Calculated properties

## reactant complex of the gas-phase ligand exchange Ir(EtCp)(CO)2 + Al(CH3)3 → Ir(CH3)(CO)2 + Al(EtCp)(CH3)2, singlet
ωB97X-D3(BJ) results
Al-C distance (bond that the reaction forms): 3.26 Å
Al-C Mayer bond order (bond that the reaction forms): 0.05